According to LAK on r²SCAN geometries, an O atom (bonded to 3 In and 1 Zn; 3.33 Å from the defect) at an O vacancy holding two H (charge +2; as one H on metal and a hydroxyl; the missing O was bonded to 4 Zn; nearest metals Zn at 1.9 Å, Zn at 1.9 Å, Zn at 2.1 Å, Zn at 3.2 Å and Zn at 3.4 Å) in amorphous In-Zn mixed oxide with a molar In-to-Zn ratio of 1:3 (remark: such values missed their lab check; a learned potential made the glass; the sign means little, as η is near 1) has a nuclear quadrupole coupling constant C_Q of ¹⁷O of -1.77 MHz. According to HSE06 on r²SCAN geometries, an O atom (bonded to 2 In and 1 Ga at 2.04 to 2.22 Å) in amorphous In-Ga oxide (In:Ga = 3:1) (defect-free, quenched sample 8) (remark: such values missed their lab check; a learned potential made the glass) has a nuclear quadrupole coupling constant C_Q of ¹⁷O of 5.26 MHz.